Calculated properties

| crystal | symmetry | system | method | result |
|---|---|---|---|---|
| MoCoSi | No. 62 | - | r2SCAN | lattice parameter a 6.019 Å; length of lattice vector b 3.586 Å; c-axis length 6.880 Å; density 8.185 g/cm³; mean NN distance 2.336 Å; min. NN distance for Mo 2.520 Å |
| CoAgAu₅ | No. 160 | spins ferromagnetic | PBEsol | lattice parameter a 2.843 Å; c-axis length 48.43 Å; density 16.92 g/cm³; mean NN distance 2.756 Å |